Computed values

compound	space group	system	theory	remark	N(E) within ~0.2 eV of E_F [states/eV per atom]
InTeS2	R-3m	(11-20) surface, 7.5 Å film	r²SCAN	doubtful: the k-mesh, or the interpolation on it, may be too coarse	0.277